First-principles data

4H hexagonal BaCeO3, stress-free
functional: DFT-LDA
remark: not checked against measurements; the 4H hexagonal cell's phonons weren't tested
energy with the perovskite phase taken as zero: 648.7 meV per formula unit

IL-type (ilmenite) PrAlO3, unstressed
functional: DFT (PBEsol)
remark: not checked against measurements; the ilmenite-type cell's phonons weren't tested
energy with the perovskite phase taken as zero: 1437.8 meV per formula unit

IL-type (ilmenite) LaInO3, unstressed
functional: DFT (PBEsol)
remark: not checked against measurements; the ilmenite-type cell's phonons weren't tested
energy with the perovskite phase taken as zero: 470.4 meV per formula unit

IL-type (ilmenite) SmAlO3, unstressed
functional: DFT-LDA
remark: not checked against measurements; the ilmenite-type cell's phonons weren't tested
energy with the perovskite phase taken as zero: 1305.2 meV per formula unit